Calculated properties

CCSD(T) with measured sublimation enthalpies predicts that the reaction 2 MoOF4(g) + 3/2 CH3OH(g) → Mo(s) + MoO2F2(g) + 3/2 CO(g) + 6 HF(g) has a ΔH$_{rxn}$(298 K) of 1.25 eV. transition-state theory on r2SCAN+rVV10 predicts that the etch step (*Ge)(*Si)SiF2 + HF(g) + H2O(g) → (*Si)SiF3 + *GeH + H2O(g) (HF breaking the Si-Ge back bond, with H2O as the proton's relay; once the site has reacted with 1 HF) on Si0.5Ge0.5(100)-(2×1), with one H on each dimer atom (at a site where one Si atom starts bonded to F at 1.60, F at 1.60, Si at 2.35, Ge at 2.38 Å, 1.22 nm² cell) (remark: this method missed its lab check on barriers; a lower path may exist; one random arrangement of the alloy) has a lg(k/s⁻¹) at 25 °C, reactant already adsorbed of -5.5, a lg(k/s⁻¹) at 250 °C, reactant already adsorbed of 1.5 and a lg(k/s⁻¹) at 600 °C, reactant already adsorbed of 5.3.